Simulation summary

Hf6Bi2P (hafnium bismuth phosphide) [P-62m], on the lattice of Ti6Bi2P / r²SCAN / calculated energy gap: 0.00 eV
Ti2WP2 [P4/mbm] / HSE06 / calculated energy gap: 0.00 eV
cubic tungsten carbide / MS1 / calculated energy gap: 0.00 eV; vs experiment: band gap = 0 eV (cubic, a metal, no gap)
MoHf2Se3Te3 [P3m1] / LDA / calculated energy gap: 0.00 eV
Ca2Ni3As (calcium nickel arsenide) [R-3m], +2.4% shear strain between [0001] and [11-20] / PBEsol+DMFT / calculated energy gap: 0.00 eV
MnPtAu2 [P4/mmm] / HSE03 (remark: not the ground state) / calculated energy gap: 0.00 eV
Hf2NbSe3Te3 [P3m1], -2% biaxial strain in the (0001) plane / HSE06 / calculated energy gap: 0.00 eV
ScAgSn2Se4 (scandium silver tin selenide) [P1] / HSE06 / calculated energy gap: 0.93 eV
Ba2CoZnO2S2 [P3m1], +3.6% biaxial strain in the (0001) plane, other dimensions held / HSEsol / calculated energy gap: 2.66 eV
intermetallic Mg5Au3 [Cmmm] / HSE12s / calculated energy gap: 0.00 eV
intermetallic Ir5Ag [P4/mmm] / PBEsol / calculated energy gap: 0.00 eV
MoS2 (molybdenum disulfide) [Pa-3], at 2 GPa / r²SCAN+rVV10+SOC / calculated energy gap: 0.00 eV
Cs2NaNF6 [Fm-3m] / WC / calculated energy gap: 2.92 eV
NaCaCoH6 (sodium calcium cobalt hydride) [F-43m] / PBEsol+DMFT / calculated energy gap: 2.08 eV
Ni2Cu2In5Bi [P3m1], on the lattice of Ni2Ag2In5Bi / r²SCAN+rVV10 / calculated energy gap: 0.00 eV
CSe2 [P42/mnm] / r²SCAN+D3(BJ) / calculated energy gap: 2.49 eV